Task: estimate the GGA-PBEsol result for Ge1 Sb2 Se4 [R-3m, no. 166] (ε_biax = -1.5% in the (0001) plane) (remark: doubtful).
Answer: density of states within about 0.2 eV of the Fermi level 0.369 states/eV per atom

Q: What does GGA-PBEsol give for L12 PdCu3 [Pm-3m, no. 221] ((111) biaxial strain, ε∥ = +2%, ε⊥ = 0)?
A: The density of states within about 0.2 eV of the Fermi level is 0.381 states/eV per atom, the mean Fermi velocity is 6.246 10⁵ m/s, the energy relative to the unstrained cell is 11.79 meV/atom and the mean in-plane stress, positive in tension is 7.240 GPa.

Q: What does revTPSS give for Pt4 Si3 Ti1 [Pm, no. 6]?
A: The density of states within about 0.2 eV of the Fermi level is 0.343 states/eV per atom.

Q: What does GGA-PBEsol give for NiAgCu2In2 [P-6m2]?
A: The density of states within about 0.2 eV of the Fermi level is 0.329 states/eV per atom.

Q: What does optB88-vdW give for As1 Ga2 In2 N3 [P3m1, no. 156] (pressurized to 4 GPa) (remark: doubtful: the k-mesh, or the interpolation on it, may be too coarse)?
A: The density of states within about 0.2 eV of the Fermi level is 0.204 states/eV per atom.

Task: estimate the r²SCAN result for O6 Ru1 Sr2 Ti1 [I4/m, no. 87] (uniaxial strain ε = +3% along [001]).
Answer: density of states within about 0.2 eV of the Fermi level 0.220 states/eV per atom, spin polarisation near the Fermi level -100 %, largest spin moment on one atom 1.465 μB, energy relative to the unstrained cell 7.735 meV/atom and uniaxial stress, positive in tension 6.917 GPa

Task: estimate the GGA-PBE result for Ag1 Au2 Sn1 [C2/m, no. 12] (pressurized to 0.5 GPa).
Answer: density of states within about 0.2 eV of the Fermi level 0.274 states/eV per atom and mean Fermi velocity 10.36 10⁵ m/s

Task: estimate the vdW-DF-cx result for AlB3N2Sb2 [P3m1].
Answer: density of states within about 0.2 eV of the Fermi level 0.206 states/eV per atom